Computed values

Tl2Cu3InTe4 (space group P42/mcm) by GGA-PBEsol => mass density 7.99 g/cm^3, DOS at the Fermi level 0.20 per eV per atom
sodium copper oxide NaCu₂O₃ (space group Cmmm) by r2SCAN meta-GGA => mass density 4.67 g/cm^3, cohesive energy (E_coh) 3.83 eV per atom